Simulation summary

Compound & Space group & Case & Theory & Result \\
\hline
Lu$_2$O$_2$S (lutetium oxysulfide) & P-3m1, No. 164 & temperature: 300 & r2SCAN meta-GGA & maximum directional lattice thermal conductivity at 300 K from the Boltzmann transport equation with r2SCAN 16.85 W m⁻¹ K⁻¹; κ$_{lat}$ along the lowest-conductivity axis (T = 300 K, BTE, r²SCAN) 10.72 W m⁻¹ K⁻¹; κ$_{ph}$ anisotropy ratio (max/min, 300 K, r2SCAN-BTE) 1.57; mean κ$_{lat}$ at 300 K with no phonon–isotope scattering (r2SCAN phonon BTE) 14.85 W m⁻¹ K⁻¹; mean relative spectral width of the phonon modes at 300 K from Boltzmann transport theory at the r²SCAN level 1.1 %; coherence fraction κ$_C$/(κ$_P$ + κ$_C$) at 300 K from r2SCAN BTE calculations 1 % \\
NaBa$_2$IO$_6$ & Fm-3m, No. 225 & temperature: 300 & r2SCAN meta-GGA & maximum directional lattice thermal conductivity at 300 K from the Boltzmann transport equation with r2SCAN 4.04 W m⁻¹ K⁻¹; κ$_{lat}$ along the lowest-conductivity axis (T = 300 K, BTE, r²SCAN) 4.04 W m⁻¹ K⁻¹; κ$_{ph}$ anisotropy ratio (max/min, 300 K, r2SCAN-BTE) 1.00; mean κ$_{lat}$ at 300 K with no phonon–isotope scattering (r2SCAN phonon BTE) 4.06 W m⁻¹ K⁻¹; mean relative spectral width of the phonon modes at 300 K from Boltzmann transport theory at the r²SCAN level 2.3 %; coherence fraction κ$_C$/(κ$_P$ + κ$_C$) at 300 K from r2SCAN BTE calculations 4 % \\
KGaO$_2$ (potassium metagallate) & Pna2$_1$, No. 33 & temperature: 300 & r2SCAN meta-GGA & maximum directional lattice thermal conductivity at 300 K from the Boltzmann transport equation with r2SCAN 2.37 W m⁻¹ K⁻¹; mean κ$_{lat}$ at 300 K with no phonon–isotope scattering (r2SCAN phonon BTE) 1.88 W m⁻¹ K⁻¹; four-phonon contribution to the total scattering rate of heat-carrying phonons at 300 K (BTE, r2SCAN) 21 %; phonon mean-free-path at a normalised accumulated thermal conductivity of 0.5 at 300 K (Peierls–Boltzmann equation, r²SCAN) 10.9 nm \\
Nd$_3$TaO$_7$ & Cmc2$_1$, No. 36 & temperature: 300 & r2SCAN meta-GGA & maximum directional lattice thermal conductivity at 300 K from the Boltzmann transport equation with r2SCAN 3.17 W m⁻¹ K⁻¹; mean κ$_{lat}$ at 300 K with no phonon–isotope scattering (r2SCAN phonon BTE) 2.39 W m⁻¹ K⁻¹; four-phonon contribution to the total scattering rate of heat-carrying phonons at 300 K (BTE, r2SCAN) 16 %; phonon mean-free-path at a normalised accumulated thermal conductivity of 0.5 at 300 K (Peierls–Boltzmann equation, r²SCAN) 13.0 nm \\
CoRh(BO$_3$)$_2$ & R-3, No. 148 & temperature: 300, grain: 20 & r2SCAN meta-GGA & maximum directional lattice thermal conductivity at 300 K from the Boltzmann transport equation with r2SCAN 64.32 W m⁻¹ K⁻¹; mean κ$_{lat}$ at 300 K with no phonon–isotope scattering (r2SCAN phonon BTE) 60.10 W m⁻¹ K⁻¹; four-phonon contribution to the total scattering rate of heat-carrying phonons at 300 K (BTE, r2SCAN) 2 %; phonon mean-free-path at a normalised accumulated thermal conductivity of 0.5 at 300 K (Peierls–Boltzmann equation, r²SCAN) 163.1 nm \\
Sm3Ga5TiO14 & P3 & temperature: 300 & r2SCAN meta-GGA & maximum directional lattice thermal conductivity at 300 K from the Boltzmann transport equation with r2SCAN 2.28 W m⁻¹ K⁻¹; mean κ$_{lat}$ at 300 K with no phonon–isotope scattering (r2SCAN phonon BTE) 1.67 W m⁻¹ K⁻¹; four-phonon contribution to the total scattering rate of heat-carrying phonons at 300 K (BTE, r2SCAN) 16 %; phonon mean-free-path at a normalised accumulated thermal conductivity of 0.5 at 300 K (Peierls–Boltzmann equation, r²SCAN) 10.4 nm; r2SCAN phonon thermal conductivity in the a direction at 300 K from Boltzmann transport theory 1.36 W m⁻¹ K⁻¹; BTE-calculated b-direction phonon thermal conductivity κ$_{ph}$ at 300 K in r2SCAN 1.36 W m⁻¹ K⁻¹ \\
In$_3$GaN$_4$ & I-42m, No. 121 & temperature: 300 & r2SCAN meta-GGA & maximum directional lattice thermal conductivity at 300 K from the Boltzmann transport equation with r2SCAN 63.17 W m⁻¹ K⁻¹; mean κ$_{lat}$ at 300 K with no phonon–isotope scattering (r2SCAN phonon BTE) 62.63 W m⁻¹ K⁻¹; four-phonon contribution to the total scattering rate of heat-carrying phonons at 300 K (BTE, r2SCAN) 5 %; phonon mean-free-path at a normalised accumulated thermal conductivity of 0.5 at 300 K (Peierls–Boltzmann equation, r²SCAN) 252.5 nm \\
Cs$_3$CuTiS$_4$ & C2, No. 5 & temperature: 300 & r2SCAN meta-GGA & maximum directional lattice thermal conductivity at 300 K from the Boltzmann transport equation with r2SCAN 0.70 W m⁻¹ K⁻¹; κ$_{lat}$ along the lowest-conductivity axis (T = 300 K, BTE, r²SCAN) 0.25 W m⁻¹ K⁻¹; κ$_{ph}$ anisotropy ratio (max/min, 300 K, r2SCAN-BTE) 2.86; mean κ$_{lat}$ at 300 K with no phonon–isotope scattering (r2SCAN phonon BTE) 0.45 W m⁻¹ K⁻¹; mode-averaged phonon linewidth normalized by frequency at 300 K with the r2SCAN meta-GGA 4.9 %; wave-like tunneling fraction of the lattice thermal conductivity at 300 K calculated with r2SCAN 20 % \\
NaAuO$_2$ (sodium aurate) & C2/m, No. 12 & temperature: 300 & r2SCAN meta-GGA & maximum directional lattice thermal conductivity at 300 K from the Boltzmann transport equation with r2SCAN 43.97 W m⁻¹ K⁻¹; minimum over directions of the r2SCAN lattice thermal conductivity (LTC) at 300 K 3.74 W m⁻¹ K⁻¹; κ$_L$,max/κ$_L$,min (r2SCAN, 300 K) 11.8; mean κ$_{lat}$ at 300 K with no phonon–isotope scattering (r2SCAN phonon BTE) 17.86 W m⁻¹ K⁻¹; mode-averaged phonon linewidth normalized by frequency at 300 K with the r2SCAN meta-GGA 2.5 %; coherence fraction κ$_C$/(κ$_P$ + κ$_C$) at 300 K from r2SCAN BTE calculations 1 % \\
Y$_4$N$_2$S$_3$ & C2/m, No. 12 & - & r2SCAN meta-GGA & maximum directional lattice thermal conductivity at 300 K from the Boltzmann transport equation with r2SCAN 13.83 W m⁻¹ K⁻¹; phonon mean-free-path at a normalised accumulated thermal conductivity of 0.5 at 300 K (Peierls–Boltzmann equation, r²SCAN) 58.6 nm; mean κ$_{lat}$ at 300 K with no phonon–isotope scattering (r2SCAN phonon BTE) 9.30 W m⁻¹ K⁻¹; four-phonon contribution to the total scattering rate of heat-carrying phonons at 300 K (BTE, r2SCAN) 6 % \\
Ba$_2$CdAs$_2$ & Ibam, No. 72 & temperature: 300 & r2SCAN+rVV10 & maximum directional lattice thermal conductivity at 300 K from the Boltzmann transport equation with r2SCAN 1.46 W m⁻¹ K⁻¹; κ$_{lat}$ along the lowest-conductivity axis (T = 300 K, BTE, r²SCAN) 0.90 W m⁻¹ K⁻¹; κ$_{ph}$ anisotropy ratio (max/min, 300 K, r2SCAN-BTE) 1.62; mean κ$_{lat}$ at 300 K with no phonon–isotope scattering (r2SCAN phonon BTE) 1.16 W m⁻¹ K⁻¹; mode-averaged phonon linewidth normalized by frequency at 300 K in r2SCAN with van der Waals corrections 3.3 %; coherence fraction κ$_C$/(κ$_P$ + κ$_C$) at 300 K in vdW-corrected r2SCAN 12 % \\
Li$_2$B$_2$Se$_5$ & Cmcm, No. 63 & temperature: 300 & r2SCAN meta-GGA & maximum directional lattice thermal conductivity at 300 K from the Boltzmann transport equation with r2SCAN 1.45 W m⁻¹ K⁻¹; κ$_{lat}$ along the lowest-conductivity axis (T = 300 K, BTE, r²SCAN) 1.04 W m⁻¹ K⁻¹; κ$_{ph}$ anisotropy ratio (max/min, 300 K, r2SCAN-BTE) 1.40; mean κ$_{lat}$ at 300 K with no phonon–isotope scattering (r2SCAN phonon BTE) 1.28 W m⁻¹ K⁻¹; mean relative spectral width of the phonon modes at 300 K from Boltzmann transport theory at the r²SCAN level 3.7 %; coherence fraction κ$_C$/(κ$_P$ + κ$_C$) at 300 K from r2SCAN BTE calculations 10 % \\
OsS$_2$ (osmium disulfide) & Pnnm, No. 58 & temperature: 300, grain: 50 & r2SCAN meta-GGA & maximum directional lattice thermal conductivity at 300 K from the Boltzmann transport equation with r2SCAN 52.37 W m⁻¹ K⁻¹; κ$_{lat}$ along the lowest-conductivity axis (T = 300 K, BTE, r²SCAN) 29.15 W m⁻¹ K⁻¹; κ$_{ph}$ anisotropy ratio (max/min, 300 K, r2SCAN-BTE) 1.80; mean κ$_{lat}$ at 300 K with no phonon–isotope scattering (r2SCAN phonon BTE) 40.31 W m⁻¹ K⁻¹; mean relative spectral width of the phonon modes at 300 K from Boltzmann transport theory at the r²SCAN level 0.4 %; coherence fraction κ$_C$/(κ$_P$ + κ$_C$) at 300 K from r2SCAN BTE calculations 0.0 % \\
SrBiO2Br & Cmcm & temperature: 300 & r2SCAN meta-GGA & maximum directional lattice thermal conductivity at 300 K from the Boltzmann transport equation with r2SCAN 5.59 W m⁻¹ K⁻¹; mean κ$_{lat}$ at 300 K with no phonon–isotope scattering (r2SCAN phonon BTE) 3.36 W m⁻¹ K⁻¹; four-phonon contribution to the total scattering rate of heat-carrying phonons at 300 K (BTE, r2SCAN) 13 %; phonon mean-free-path at a normalised accumulated thermal conductivity of 0.5 at 300 K (Peierls–Boltzmann equation, r²SCAN) 16.3 nm \\
CaMgPt2O6 & C2/m & temperature: 300 & r2SCAN meta-GGA & maximum directional lattice thermal conductivity at 300 K from the Boltzmann transport equation with r2SCAN 23.89 W m⁻¹ K⁻¹; minimum over directions of the r2SCAN lattice thermal conductivity (LTC) at 300 K 5.29 W m⁻¹ K⁻¹; κ$_L$,max/κ$_L$,min (r2SCAN, 300 K) 4.5; mean κ$_{lat}$ at 300 K with no phonon–isotope scattering (r2SCAN phonon BTE) 17.43 W m⁻¹ K⁻¹; mode-averaged phonon linewidth normalized by frequency at 300 K with the r2SCAN meta-GGA 0.9 %; four-phonon contribution to the total scattering rate of heat-carrying phonons at 300 K (BTE, r2SCAN) 5 % \\
CaPbO$_3$ (calcium metaplumbate) & Cmcm, No. 63 & temperature: 300 & r2SCAN meta-GGA & maximum directional lattice thermal conductivity at 300 K from the Boltzmann transport equation with r2SCAN 9.18 W m⁻¹ K⁻¹; minimum over directions of the r2SCAN lattice thermal conductivity (LTC) at 300 K 3.45 W m⁻¹ K⁻¹; κ$_L$,max/κ$_L$,min (r2SCAN, 300 K) 2.7; mean κ$_{lat}$ at 300 K with no phonon–isotope scattering (r2SCAN phonon BTE) 6.07 W m⁻¹ K⁻¹; mean relative spectral width of the phonon modes at 300 K from Boltzmann transport theory at the r²SCAN level 2.9 %; phonon mean-free-path at a normalised accumulated thermal conductivity of 0.5 at 300 K (Peierls–Boltzmann equation, r²SCAN) 15.7 nm \\
cadmium gallate spinel & - & - & r2SCAN meta-GGA & maximum directional lattice thermal conductivity at 300 K from the Boltzmann transport equation with r2SCAN 11.12 W m⁻¹ K⁻¹; phonon mean-free-path at a normalised accumulated thermal conductivity of 0.5 at 300 K (Peierls–Boltzmann equation, r²SCAN) 83.4 nm; mean κ$_{lat}$ at 300 K with no phonon–isotope scattering (r2SCAN phonon BTE) 11.23 W m⁻¹ K⁻¹; four-phonon contribution to the total scattering rate of heat-carrying phonons at 300 K (BTE, r2SCAN) 4 % \\
TbAl3(BO3)4 & R32 & - & r2SCAN meta-GGA & maximum directional lattice thermal conductivity at 300 K from the Boltzmann transport equation with r2SCAN 10.33 W m⁻¹ K⁻¹; phonon mean-free-path at a normalised accumulated thermal conductivity of 0.5 at 300 K (Peierls–Boltzmann equation, r²SCAN) 22.1 nm; mean κ$_{lat}$ at 300 K with no phonon–isotope scattering (r2SCAN phonon BTE) 10.20 W m⁻¹ K⁻¹; four-phonon contribution to the total scattering rate of heat-carrying phonons at 300 K (BTE, r2SCAN) 7 % \\
SrBe$_2$As$_2$ & P-3m1, No. 164 & temperature: 300, grain: 50 & r2SCAN+rVV10 & maximum directional lattice thermal conductivity at 300 K from the Boltzmann transport equation with r2SCAN 25.45 W m⁻¹ K⁻¹; mean κ$_{lat}$ at 300 K with no phonon–isotope scattering (r2SCAN phonon BTE) 22.22 W m⁻¹ K⁻¹; four-phonon contribution to the total scattering rate of heat-carrying phonons at 300 K (BTE, r2SCAN) 16 %; phonon mean-free-path at a normalised accumulated thermal conductivity of 0.5 at 300 K (Peierls–Boltzmann equation, r²SCAN) 51.7 nm; κ$_L$/κ$_L$,bulk for 50 nm grains at 300 K (r2SCAN+vdW) 48 % \\
O3-NaScO$_2$ & R-3m, No. 166 & temperature: 300 & r2SCAN meta-GGA & maximum directional lattice thermal conductivity at 300 K from the Boltzmann transport equation with r2SCAN 15.41 W m⁻¹ K⁻¹; κ$_{lat}$ along the lowest-conductivity axis (T = 300 K, BTE, r²SCAN) 6.92 W m⁻¹ K⁻¹; κ$_{ph}$ anisotropy ratio (max/min, 300 K, r2SCAN-BTE) 2.23; mean κ$_{lat}$ at 300 K with no phonon–isotope scattering (r2SCAN phonon BTE) 12.58 W m⁻¹ K⁻¹; mean relative spectral width of the phonon modes at 300 K from Boltzmann transport theory at the r²SCAN level 1.7 %; phonon mean-free-path at a normalised accumulated thermal conductivity of 0.5 at 300 K (Peierls–Boltzmann equation, r²SCAN) 15.6 nm \\
K$_2$PtS$_2$ & Immm, No. 71 & - & r2SCAN meta-GGA & maximum directional lattice thermal conductivity at 300 K from the Boltzmann transport equation with r2SCAN 8.01 W m⁻¹ K⁻¹; phonon mean-free-path at a normalised accumulated thermal conductivity of 0.5 at 300 K (Peierls–Boltzmann equation, r²SCAN) 15.5 nm; mean κ$_{lat}$ at 300 K with no phonon–isotope scattering (r2SCAN phonon BTE) 3.89 W m⁻¹ K⁻¹; four-phonon contribution to the total scattering rate of heat-carrying phonons at 300 K (BTE, r2SCAN) 12 % \\
MgNiF$_6$ & P312, No. 149 & temperature: 300 & r2SCAN+U & maximum directional lattice thermal conductivity at 300 K from the Boltzmann transport equation with r2SCAN 10.12 W m⁻¹ K⁻¹; minimum over directions of the r2SCAN lattice thermal conductivity (LTC) at 300 K 6.98 W m⁻¹ K⁻¹; κ$_L$,max/κ$_L$,min (r2SCAN, 300 K) 1.4; mean κ$_{lat}$ at 300 K with no phonon–isotope scattering (r2SCAN phonon BTE) 8.08 W m⁻¹ K⁻¹; mean relative spectral width of the phonon modes at 300 K from Boltzmann transport theory at the r²SCAN level 1.6 %; coherence fraction κ$_C$/(κ$_P$ + κ$_C$) at 300 K from r2SCAN BTE calculations 4 % \\
LiF (lithium fluoride) & - & temperature: 300 & r2SCAN meta-GGA & maximum directional lattice thermal conductivity at 300 K from the Boltzmann transport equation with r2SCAN 14.85 W m⁻¹ K⁻¹; mean κ$_{lat}$ at 300 K with no phonon–isotope scattering (r2SCAN phonon BTE) 14.92 W m⁻¹ K⁻¹; four-phonon contribution to the total scattering rate of heat-carrying phonons at 300 K (BTE, r2SCAN) 22 %; phonon mean-free-path at a normalised accumulated thermal conductivity of 0.5 at 300 K (Peierls–Boltzmann equation, r²SCAN) 13.9 nm \\
WFeSi & F-43m, No. 216 & temperature: 300 & r2SCAN meta-GGA & maximum directional lattice thermal conductivity at 300 K from the Boltzmann transport equation with r2SCAN 37.72 W m⁻¹ K⁻¹; κ$_{lat}$ along the lowest-conductivity axis (T = 300 K, BTE, r²SCAN) 37.72 W m⁻¹ K⁻¹; κ$_{ph}$ anisotropy ratio (max/min, 300 K, r2SCAN-BTE) 1.00; mean κ$_{lat}$ at 300 K with no phonon–isotope scattering (r2SCAN phonon BTE) 38.85 W m⁻¹ K⁻¹; mean relative spectral width of the phonon modes at 300 K from Boltzmann transport theory at the r²SCAN level 0.3 %; coherence fraction κ$_C$/(κ$_P$ + κ$_C$) at 300 K from r2SCAN BTE calculations 0.0 % \\